4H-silicon carbide (space group P63mc, No. 186), Nb dopant on a C site (NbC), 4H polytype, quasi-cubic (k) C site, charge +1, Nb relaxed off the site by HSE06 (partly with r2SCAN force constants) + T-matrix (remark: not checked against measurements; the defect's scattering is probably a little low; a weak resonance can come from the cell's size; from a small supercell, whose images affect the defect strongly) → resonance frequency for phonon scattering 4.2 THz
cubic boron nitride, As interstitial defect (As_i), charge +3 by r2SCAN + T-matrix (remark: not checked against measurements; the defect's scattering is probably a little low; a weak resonance can come from the cell's size) → resonance frequency for phonon scattering 7.5 THz
zinc-blende gallium arsenide, B interstitial defect (B_i), charge +1 by HSE06 (partly with r2SCAN force constants) + T-matrix (remark: not checked against measurements; the defect's scattering is probably a little low; a weak resonance can come from the cell's size; from a small supercell, whose images affect the defect strongly) → resonance frequency for phonon scattering 3.8 THz
beta-Si3N4 (space group P63/m), In on Si's site, charge -3, In relaxed off the site, like an interstitial beside a vacancy by HSE06 (partly with r2SCAN force constants) + T-matrix (remark: not checked against measurements; the defect's scattering is probably a little low; a weak resonance can come from the cell's size; this method makes the pure crystal's conductivity far too high) → resonance frequency for phonon scattering 2.7 THz
rock-salt magnesium oxide, Cu dopant on a Mg site (CuMg), charge -1 by r2SCAN + T-matrix (remark: not checked against measurements; the defect's scattering is probably a little low; a weak resonance can come from the cell's size) → resonance frequency for phonon scattering 3.2 THz
C (space group Fd-3m), Cu on C's site, neutral, 3 unpaired electrons by HSE06 (partly with r2SCAN force constants) + T-matrix (remark: not checked against measurements; leaves out scattering by the defect's spin or reorientation; from a small supercell, whose images affect the defect strongly) → resonance frequency for phonon scattering 7.1 THz
wurtzite gallium nitride, Au dopant on a Ga site (AuGa), charge +1, 3 unpaired electrons by r2SCAN + T-matrix (remark: not checked against measurements; the defect's scattering is probably a little low; a weak resonance can come from the cell's size; leaves out scattering by the defect's spin or reorientation) → resonance frequency for phonon scattering 2.2 THz
B3 aluminum arsenide, La dopant on an Al site (LaAl), neutral by r2SCAN + T-matrix (remark: not checked against measurements) → resonance frequency for phonon scattering 1.0 THz